DFT results

With DFT (LDA), we obtain for Au3In2Sb5 in R3m, #160 (remark: doubtful: it includes the strain energy of another functional's geometry) a formation energy from the elements of 0.12 eV per atom.

With MACE-MPA-0 (machine-learned potential), we obtain for NbTi2C in C2/m, #12 a formation energy from the elements of -0.47 eV per atom.

With PBEsol+DMFT, we obtain for Zn4NiY in R3m, #160 a maximum long-time d-shell magnetic moment in the paramagnetic phase of 0.048 Bohr magnetons, a maximum short-time (τ = 0) d-shell moment of 0.925 Bohr magnetons and a quasiparticle mass renormalization of 1.063.

Calculations on SrCuTeF in P4/nmm (-2.4% uniaxial strain along [100]) with CHGNet 0.3.0 (machine-learned potential) yield an elastic strain energy of 1.678 meV per atom and a stress along the uniaxial loading direction (positive for tension) of -1.054 GPa.